Calculated properties

Ta [Fm-3m, #225] | TPSS | mean density of states in a window of roughly ±0.2 eV centred on EF 1.226 states/eV per atom | average Fermi velocity 5.532 10⁵ m/s